{"compound": "NH2/NH-terminated β-Si3N4(0001) (6.0 NH2 nm⁻², 6.0 NH nm⁻²)", "system": "band of the N-H stretch of hydrogen-bonded NH2 bonded to two Si (the higher in wavenumber of 2 such; one mode per cell) at the reacting site before the step N-MoF5* + NH3 → N-MoF4(NH2)* + HF (earlier: MoF6 binds at N-H and loses F as HF; one surface proton had also moved), 1.5 nm² cell", "method": "GGA-PBEsol", "remark": "such values missed their lab check in r2SCAN+rVV10", "harmonic frequency ω [cm-1]": 2745}
{"compound": "low quartz (SiO2)", "system": "C_Si center, charge +1, C1 symmetry, local vibrational mode: the 2nd highest of 2", "method": "PBEsol at r2SCAN's lattice", "remark": "its lab check passed, but had no case like this", "harmonic frequency ω [cm-1]": 1479}